When C8H9BCuF6N4 in P4/nbm is calculated with r2SCAN+rVV10, the unsigned quadrupole coupling constant (QCC) of B is 0.021 MHz, the position of the highest-frequency peak in the boron NQR spectrum is 0.011 MHz, the zz component of the C electric-field-gradient tensor in its principal axis system is 3.26 ×10²¹ V/m², the η_Q(C) is 0.93, the zz component of the N electric-field-gradient tensor in its principal axis system is -6.87 ×10²¹ V/m² and the η_Q(N) is 0.43.

We ran DFT (r2SCAN) on La5YMg2 in I4/mmm and found that its ε″ (interband, 0.5 eV) is 91, its ε″ (interband, 0.75 eV) is 60, its ε″ (interband, 1 eV) is 37, its ε″ (interband, 1.25 eV) is 32, its ε″ (interband, 1.5 eV) is 33 and its ε″ (interband, 2 eV) is 20.

We ran DFT (r2SCAN) on VCrFeSi in F-43m and found that its vanadium site moment is -0.67 Bohr magnetons, its chromium site moment is 1.07 Bohr magnetons and its iron site moment is 0.64 Bohr magnetons.

We ran DFT (r2SCAN) on La2NiIr3 in R-3m and found that its unscreened Drude ħω_p is 3.42 eV, its energy of the lowest-lying plasmon is 12.87 eV, its localized surface plasmon resonance quality factor −ε_1/ε_2 at 633 nm is 0.36, its total solar absorptance of an opaque surface is 38 %, its luminous transmittance T_lum for a 10 nm thin film is 23 % and its hyperbolic bandwidth is 0.00 eV.